SevenNet-0 (machine-learned potential) run on Al₃Ca₃CoCu₂Sr₃ [Cm] finished: enthalpy of formation = -0.16 eV atom⁻¹
GGA-PBEsol run on Au₂K₂Te₄Th [C2/m] (remark: doubtful) finished: me* = 0.39 m_0
GGA-PBEsol run on B₂GaP₂Sb [P3m1] (remark: without LO-TO splitting) finished: highest phonon wavenumber at q = 0 (without LO–TO splitting) = 720 cm⁻¹
PBEsol+D3(BJ) run on BGaLi₂S₄ [I4̄] finished: harmonic average of the effective mass of holes over crystal directions = 0.548 m_0
LAK run on Pd₂Si₄TiV [P4/mmm] finished: volume per atom = 14.0 A^3/atom
HSE run on ordered Mo₀.₅W₀.₅O₃ [P4/n] finished: volume per atom = 13.8 A^3/atom
HSE run on wurtzite SeZn, +3% [11̄00] uniaxial strain, lateral dimensions fixed finished: calculated Eg = 2.31 eV; vs measured: unstrained SeZn (wurtzite, P63mc): band gap = 2.83 eV (300 K)
GGA-PBEsol run on Hf₃ScTi₂ [P6̄2m] finished: volume per atom = 20.2 A^3/atom